Computed values

* Rh (Fm-3m), beryllium impurity atoms dissolved: RPBE on r2SCAN geometries (remark: the same calculation in r2SCAN missed its lab check on differences between solutes) activation energy for vacancy-mediated diffusion at equilibrium, referenced to the most stable site 2.80 eV
* Nb (Im-3m), lanthanum impurity atoms dissolved: PBEsol on r2SCAN geometries (remark: the same calculation in r2SCAN missed its lab check on differences between solutes) activation energy for vacancy-mediated diffusion at equilibrium, referenced to the most stable site 3.04 eV
* W (Im-3m), beryllium impurity atoms dissolved: optB86b-vdW on r2SCAN geometries (remark: the same calculation in r2SCAN missed its lab check on differences between solutes) activation energy for vacancy-mediated diffusion at equilibrium, referenced to the most stable site 4.97 eV
* Mo (Im-3m), calcium impurity atoms dissolved: PBEsol on r2SCAN geometries (remark: the same calculation in r2SCAN missed its lab check on differences between solutes) activation energy for vacancy-mediated diffusion at equilibrium, referenced to the most stable site 3.99 eV
* Re (P6_3/mmc), indium impurity atoms dissolved: PBEsol on r2SCAN geometries (remark: the same calculation in r2SCAN missed its lab check on differences between solutes) activation energy for vacancy-mediated diffusion at equilibrium, referenced to the most stable site 4.95 eV
* Ag (Fm-3m), silicon impurity atoms dissolved: PBEsol on r2SCAN geometries (remark: the same calculation in r2SCAN missed its lab check on differences between solutes) activation energy for vacancy-mediated diffusion at equilibrium, referenced to the most stable site 1.46 eV
* Zr (P6_3/mmc), indium impurity atoms dissolved: PBEsol on r2SCAN geometries (remark: the same calculation in r2SCAN missed its lab check on differences between solutes) activation energy for vacancy-mediated diffusion at equilibrium, referenced to the most stable site 2.94 eV
* Au (Fm-3m), titanium impurity atoms dissolved: r2SCAN (remark: this method missed its lab check on differences between solutes; this route is in doubt) activation energy for vacancy-mediated diffusion at equilibrium, referenced to the most stable site 1.41 eV
* Al (Fm-3m), dissolved Y: RPBE on r2SCAN geometries (remark: the same calculation in r2SCAN missed its lab check on differences between solutes) activation energy for vacancy-mediated diffusion at equilibrium, referenced to the most stable site 0.88 eV